| formula | case | method | remark | smallest bonded Ti–Si distance [Å] | largest bonded Ti–Si distance [Å] | Ti(surface)-Cl(adsorbate) bond distance [Å] | Ti(surface)-Sn(adsorbate) bond distance [Å] |
|---|---|---|---|---|---|---|---|
| clean C54 TiSi2(001) surface | surface Ti atom (bonded to 8 Si, and to Cl and Sn of the adsorbate; level with the adsorbate-free surface's top heavy atom; one of 2 alike) beside reacted SnCl4 (split into Cl2Sn (on Si and Ti) and 2 × Cl (on Ti)), surface coverage 0.64 nm⁻² | r2SCAN+rVV10 | the thin slab distorts; the surface is metastable, as it has a lower form; other products may be lower | 2.60 | 2.90 | 2.34 | 3.39 |